DFT results

Compound, Symmetry, System, Theory, Remark, ΔE vs. P1 order [meV per atom]
Br1 Cl3 Ga1 Na1, Cm, Cm order with 50% unlike pairs, PBEsol, doubtful: a label or description may not fit the structure that was computed, 0.034
Se3S, C2, C2 order with 0% unlike pairs, HSE06+D3, -, -10.59
Ba2SiGeTe6, P-1, P-1 order with 0% unlike pairs, BEEF-vdW, doubtful: it includes the strain energy of another functional's geometry, -0.980
Cd2SnSe3S, Cc, -, PBEsol, -, 70.14
LiAgHgSnS3Te, Cc, -, r2SCAN, -, 67.16